Calculated properties

compound, symmetry, method, result
Rb7Pb4O12, P-1, r²SCAN, calculated density 5.40 g/cm^3; formation energy ΔEcp relative to the most competing phases 83 meV/atom; energy of cohesion 3.43 eV/atom
NaPtGa2, "Pnma, orthorhombic", r2SCAN+rVV10, calculated density 8.28 g/cm^3; formation energy ΔEcp relative to the most competing phases -5 meV/atom; energy of cohesion 3.83 eV/atom; DOS at the Fermi level 0.26 per eV per atom
Ta5B2C4, "P6_3/mmc, hexagonal", r²SCAN, calculated density 13.93 g/cm^3; formation energy ΔEcp relative to the most competing phases 23 meV/atom; energy of cohesion 8.20 eV/atom; DOS at the Fermi level 0.32 per eV per atom
K2(SH)(SeH), Pm, r2SCAN+rVV10, calculated density 2.23 g/cm^3; formation energy ΔEcp relative to the most competing phases 3 meV/atom; energy of cohesion 2.92 eV/atom